Computed values

amorphous InGaZnO4 of low density (5.53 g/cm³), O atom (bonded to 1 In, 1 Ga and 2 Zn; 2.88 Å from the defect) at interstitial H (charge -1; as a hydroxyl; nearest metals Zn at 2.3 Å, In at 2.6 Å, Zn at 2.9 Å, In at 2.9 Å and Ga at 2.9 Å) / r2SCAN meta-GGA (remark: not checked against measurements; a learned potential made the glass; metals trap two of the electrons, and in HSE06 such forms are almost never as stable as charge +1; without the cell's charged background, about 0.2 eV higher per unit of positive charge; with the core hole its sign may differ) / initial-state O 1s core-level shift (CLS) from the mean O binding energy in the defect-free film -0.65 eV / initial-state O 1s core-level shift (CLS) from the same atom's binding energy in the pristine structure -0.66 eV